At the ωB97M-V//ωB97X-D3(BJ) level, the reactant complex of the gas-phase ligand exchange SiH2I2 + AlH3 → SiH3I + AlH2I (singlet) (remark: not checked against measurements) shows a ΔH(298 K) relative to separated reactants of -33.0 kJ mol⁻¹. According to ωB97M-V//ωB97X-D3(BJ), the product complex of the gas-phase reaction Ru(C2H5)Cp(CO)2 + Si(NH2)4 → Ru(NHSi(NH2)3)(C2H5)(CO)2 + CpH (singlet; second reactant: a molecular model of an amino group; surface modeled: silicon nitride) (remark: not checked against measurements) has a ΔH(298 K) relative to separated reactants of 74.9 kJ mol⁻¹. At the PBE0-D3(BJ)//ωB97X-D3(BJ) level, the reactant complex of the gas-phase oxidative addition CuCl + SiH2Cl2 → CuH(SiHCl2)Cl (singlet) (remark: not checked against measurements) shows a ΔH(298 K) relative to separated reactants of -87.7 kJ mol⁻¹. At the PW6B95-D3(BJ)//ωB97X-D3(BJ) level, the exit-channel complex of the gas-phase RuF₅ + SiH₂Cl₂ → RuClF₄ + SiH₂ClF ligand exchange (quartet) (remark: not checked against measurements) shows a ΔH(298 K) relative to separated reactants of -141.0 kJ mol⁻¹. At the r²SCAN-D4//ωB97X-D3(BJ) level, an intermediate of the gas-phase ligand exchange NbF5 + AlCl3 → NbClF4 + AlCl2F (singlet, with both the old and the new bonds) (remark: not checked against measurements) shows a ΔH(298 K) relative to separated reactants of -119.2 kJ mol⁻¹. According to r²SCAN-D4//ωB97X-D3(BJ), the reactant complex of the gas-phase abstraction Ni(acac)2 + H → Ni(CH3C(O)CHC(CH2)O)(acac) + H2 (quartet; acac: acetylacetonate) (remark: not checked against measurements; a ground state's spin is unsure) has a ΔH(298 K) relative to separated reactants of -3.5 kJ mol⁻¹. According to ωB97M-V//ωB97X-D3(BJ), an intermediate of the gas-phase ligand exchange Ru(MeCp)2 + AlH3 → RuH(MeCp) + AlH2(MeCp) (singlet, with both the old and the new bonds) (remark: not checked against measurements) has a ΔH(298 K) relative to separated reactants of -19.3 kJ mol⁻¹. At the PW6B95-D3(BJ)//ωB97X-D3(BJ) (ωB97X-V for some structures) level, the product complex of the gas-phase abstraction Ni(tmeda)Cl2 + SiH3 → Ni(tmeda)Cl + SiH3Cl (doublet; tmeda: tetramethylethylenediamine) (remark: not checked against measurements) shows a ΔH(298 K) relative to separated reactants of -159.3 kJ mol⁻¹. According to r²SCAN-D4//ωB97X-D3(BJ), the reactant-side complex (gas-phase insertion, Si₂H₆ + SiH₂ → Si₃H₈) (singlet) (remark: not checked against measurements) has a ΔH(298 K) relative to separated reactants of -80.8 kJ mol⁻¹. At the ωB97M-V//ωB97X-D3(BJ) level, the product complex of the gas-phase ligand exchange Pt(CH3)3Cp + AlH3 → PtH(CH3)3 + AlH2Cp (singlet) (remark: not checked against measurements) shows a ΔH(298 K) relative to separated reactants of -134.9 kJ mol⁻¹. At the PBE0-D3(BJ)//ωB97X-D3(BJ) level, the reactant complex of the gas-phase ligand exchange Rh(CH2CHCHCH2)Cp + AlCl3 → Rh(CH2CHCHCH2)Cl + AlCpCl2 (singlet) (remark: not checked against measurements) shows a ΔH(298 K) relative to separated reactants of -114.2 kJ mol⁻¹. According to ωB97M-V//ωB97X-D3(BJ), a ligand-exchange intermediate for ZrCl₄(g) + AlH(CH₃)₂(g) → ZrHCl₃(g) + Al(CH₃)₂Cl(g) (singlet, with both the old and the new bonds) (remark: not checked against measurements) has a ΔH(298 K) relative to separated reactants of -94.2 kJ mol⁻¹. At the PW6B95-D3(BJ)//ωB97X-D3(BJ) level, the reactant-side complex (gas-phase insertion, GeH₄ + GeH₂ → GeH₃GeH₃) (singlet) (remark: not checked against measurements) shows a ΔH(298 K) relative to separated reactants of -40.3 kJ mol⁻¹. At the ωB97M-V//ωB97X-D3(BJ) level, a ligand-exchange intermediate for ScCl₃(g) + BH₃(g) → ScHCl₂(g) + BH₂Cl(g) (singlet, with both the old and the new bonds) (remark: not checked against measurements) shows a ΔH(298 K) relative to separated reactants of -112.1 kJ mol⁻¹. According to ωB97M-V//ωB97X-D3(BJ), the gas-phase adduct of SnCl₄ with N₂H₄ preceding protonolysis to Sn(NH₂NH)Cl₃ and HCl (singlet) (remark: not checked against measurements) has a ΔH(298 K) relative to separated reactants of -74.0 kJ mol⁻¹. According to PBE0-D3(BJ)//ωB97X-D3(BJ), the reactant complex of the gas-phase protolysis TaF5 + (CH3)2NNH2 → Ta(CH3N(CH3)NH)F4 + HF (singlet) (remark: not checked against measurements) has a ΔH(298 K) relative to separated reactants of -130.1 kJ mol⁻¹. According to r²SCAN-D4//ωB97X-D3(BJ), a ligand-exchange intermediate for Rh(CH₂CHCH₂)₃(g) + AlH₃(g) → RhH(CH₂CHCH₂)₂(g) + AlH₂(CH₂CHCH₂)(g) (singlet, with both the old and the new bonds) (remark: not checked against measurements) has a ΔH(298 K) relative to separated reactants of -109.5 kJ mol⁻¹. According to r²SCAN-D4//ωB97X-D3(BJ), the product complex of the gas-phase ligand exchange Ir(hfac)(CO)2 + AlH3 → IrH(CO)2 + AlH2(hfac) (singlet; hfac: hexafluoroacetylacetonate) (remark: not checked against measurements) has a ΔH(298 K) relative to separated reactants of -283.6 kJ mol⁻¹. According to ωB97M-V//ωB97X-D3(BJ), the exit-channel complex of the gas-phase SiF₄ + AlH(CH₃)₂ → SiHF₃ + Al(CH₃)₂F ligand exchange (singlet) (remark: not checked against measurements) has a ΔH(298 K) relative to separated reactants of -92.8 kJ mol⁻¹. At the ωB97M-V//ωB97X-D3(BJ) level, the reactant-side complex (gas-phase insertion, TaCl₅ + SiCl₂ → Ta(SiCl₃)Cl₄) (singlet) (remark: not checked against measurements) shows a ΔH(298 K) relative to separated reactants of -50.3 kJ mol⁻¹. According to PW6B95-D3(BJ)//ωB97X-D3(BJ), the pre-reaction complex of the gas-phase ligand exchange Ga(CH₃)₃ + Zn(C₂H₅)₂ → Ga(C₂H₅)(CH₃)₂ + Zn(C₂H₅)(CH₃) (singlet) (remark: not checked against measurements) has a ΔH(298 K) relative to separated reactants of -27.6 kJ mol⁻¹. According to r²SCAN-D4//ωB97X-D3(BJ), a ligand-exchange intermediate for Hf(CH₃O)₄(g) + Al(CH₃)₃(g) → Hf(CH₃O)₃(CH₃)(g) + Al(CH₃O)(CH₃)₂(g) (singlet, with both the old and the new bonds) (remark: not checked against measurements) has a ΔH(298 K) relative to separated reactants of -121.6 kJ mol⁻¹. According to r²SCAN-D4//ωB97X-D3(BJ), the reactant complex of the gas-phase ligand exchange Si(CH3)3(N(CH3)2) + AlCl3 → SiCl(CH3)2(N(CH3)2) + Al(CH3)Cl2 (singlet) (remark: not checked against measurements) has a ΔH(298 K) relative to separated reactants of -165.4 kJ mol⁻¹. According to PBE0-D3(BJ)//ωB97X-D3(BJ), the product complex for the gas-phase protonolysis reaction CuCl + HI → CuI + HCl (singlet) (remark: not checked against measurements) has a ΔH(298 K) relative to separated reactants of -116.5 kJ mol⁻¹.